Calculated properties

## Re (space group P6₃/mmc, #194), migration of the hydrogen interstitial, top of the minimum-energy path for diffusion along [001], 3 Re in the first coordination shell of H
DFT-r2SCAN results
shortest hydrogen-rhenium distance: 1.71 Å
distance from H to the nearest ideal Re lattice site: 1.60 Å
H hop length: 2.24 Å